{"formula": "TiRhCuGa", "sg": "F-43m", "case": "+2.4% biaxial strain in the (111) plane, other dimensions held", "xc": "r²SCAN", "remark": "without LO-TO splitting", "ω_max(Γ) [cm^-1]": 225}